Simulation summary

HSE predicts that a substitutional ruthenium impurity at the gallium site in wurtzite GaN (charge +2, spin 1/2, about Cs symmetry, nucleus: Ga with 4 N at 1.92 to 2.03 Å, 3.2 Å from the atom with the most spin, mean of 2 alike) (remark: the isotropic part lacks core polarization) has an isotropic ⁶⁹Ga hyperfine coupling a of 6.80 MHz and an axial ⁶⁹Ga hyperfine coupling b (A∥ = a + 2b) of 1.94 MHz.